* TaRuCo2 (I4/mmm), (100) surface, 9.2 Å film: MACE-MPA-0 (machine-learned potential) γ_surf 2.57 J/m2
* HfY2P3 (I4/mmm), (110) surface, 13.6 Å thick: r²SCAN γ_surf 0.74 J/m2
* AgNiCo2 (P4mm), (110) surface, 5.5 Å thick: AM05 (remark: doubtful: it includes the strain energy of another functional's geometry) γ_surf 2.24 J/m2
* RhCs4O4 (I4/m), (100) surface, 17.2 Å thick: r²SCAN+D3(BJ) (remark: not the ground state) γ_surf 0.48 J/m2
* BiSnAu (F-43m), (110) surface, 4.8 Å thick: vdW-DF-C09 γ_surf 0.66 J/m2
* Ru3Mo2W (P-6m2), (11-20) surface, 5.5 Å thick: r²SCAN γ_surf 2.86 J/m2
* RuTi3 (Immm), (010) surface, 6.7 Å thick: rMS-RPBEl (remark: doubtful: it includes the strain energy of another functional's geometry) γ_surf 2.19 J/m2
* Rh2Si (Pnma), (010) surface, 7.8 Å thick: MACE-MPA-0 (machine-learned potential) γ_surf 2.20 J/m2